formula  case  theory  remark  quadrupole coupling C_Q of ⁷¹Ga [MHz]  field-gradient asymmetry η
a-InGaZnO<sub>4</sub> obtained at a quenching rate of 3 K ps⁻¹  Ga atom (bonded to 5 O; 3.94 Å from the defect) at an O vacancy (charge 0; the missing O was bonded to 1 In, 1 Ga and 2 Zn; nearest metals Ga at 1.6 Å, Zn at 1.9 Å, Zn at 2.5 Å, In at 2.5 Å and Ga at 3.5 Å)  r²SCAN  such values missed their lab check; a learned potential made the glass  18.6  0.52